Computed values

r2SCAN+rVV10 on rescaled r2SCAN geometries gives hydrogen trapped by the silicon vacancy in IrSi (iridium monosilicide) (space group Pnma, #62) (H adjacent to 2 Ir, relative to the defect-free crystal and gas-phase H₂, pure Si as reservoir for the removed Si) (remark: not checked against measurements) a solution energy without ZPE correction of 3.02 eV and an energy of solution corrected for zero-point vibrations using r2SCAN frequencies of 3.08 eV. ωB97M-V/SMD//B3LYP-D4 predicts that the aqueous oxidation of the Ga-As bond of Ga(OH)2(H2O)-AsH2 (a cluster model of GaAs) by Br2 (3 further explicit waters, etchant at 1 mol/L, multistep oxidation) (remark: this method missed its lab check; no saddle was found, so a constrained structure stands in for it; includes the metal's uptake of water; the metal may hold too few waters) has a Gibbs energy of the first transition state relative to the separated reactants (As-Br forms and Br-Br breaks, 25 °C) of 12.9 kJ/mol. RPA@PBEsol//r2SCAN+rVV10 predicts that the reaction OH(surface) + HCl(g) → Cl(surface) + H2O(g) on hydroxylated α-Al2O3(0001), with 15.3 bridging OH per nm², after replacing 15.3 OH per nm² by Cl (1.37 nm² cell) (remark: not checked against measurements; a rebuilt layer, which a real surface needn't reach) has a mean energy change of the reaction on going from zero to this coverage of 0.58 eV. HSE06 predicts that the Vac_N-Vac_Si complex in beta-silicon nitride (lowest formation energy configuration for each q) (remark: not checked against measurements) has a formation enthalpy change ΔH_f of the defect (q = -3, E_F = E_VBM) at -1.5% hydrostatic volumetric strain of -54 meV, a formation enthalpy change ΔH_f of the defect (q = -3, E_F = E_VBM) at +1.5% hydrostatic volumetric strain of 10 meV, a ΔE_form (-2% biaxial strain, (001) plane, q = -3, E_F at VBM) of -504 meV, a ΔE_form (+2% biaxial strain, (001) plane, q = -3, E_F at VBM) of 103 meV, an E_form(ε = -1%) − E_form(ε = 0), uniaxial σ ∥ [100], q = -3, E_F = E_V, lowest-energy orientation of -116 meV and an E_form(ε = +1%) − E_form(ε = 0), uniaxial σ ∥ [100], q = -3, E_F = E_V, lowest-energy orientation of -62 meV. ωB97M-V without VV10//ωB97X-D3(BJ) predicts that gaseous C2H (name: ethynyl radical) has a permanent dipole moment (PDM) of 0.79 D. rev-vdW-DF2//r2SCAN+rVV10 gives the reaction HF(g) → HF(surface, split or whole) on hydroxylated monoclinic ZrO₂(1̄11) with 4.5×10¹⁴ bridging OH/cm², after adsorbing 4.5×10¹⁴ HF/cm² (surface unit cell of 1.33 nm²) (remark: not checked against measurements; a rebuilt layer, which a real surface needn't reach) a mean energy change of the reaction on going from zero to this coverage of -1.58 eV and a ΔE_r averaged over the coverage interval starting at 3.0 nm⁻² and ending at this coverage of -1.50 eV. r2SCAN gives an O atom (neighbours Ga at 1.82 Å (which has 3 O), Ga at 1.88 Å (4 O), Ga at 2.09 Å (6 O); 3.05 Å from the defect) at interstitial H (charge 0; as a hydroxyl; nearest metals Ga at 2.1 Å, Ga at 2.4 Å, Ga at 2.6 Å, Ga at 2.9 Å and Ga at 3.4 Å) in Ga₂O₃ with an amorphous structure (remark: a learned potential made the glass; this form is never the stable one in HSE06) a s-orbital spin population in the atom's PAW sphere of 0.008 electrons and a p component of the local spin magnetization in the PAW sphere of 0.077 electrons. RPBE//r2SCAN+rVV10 gives the etch step *WOCl2 + *Cl → WOCl3(g) (the W is an adatom, and takes Cl from the terrace) on W(110) with 0.9×10¹⁴ cm⁻² Cl adsorbed on the terrace (surface unit cell of 1.13 nm²) (remark: not checked against measurements; a higher saddle may lie on the way) an activation energy E_a of 1.19 eV and an activation energy of the reverse reaction, measured from the adsorbed products of 0.09 eV.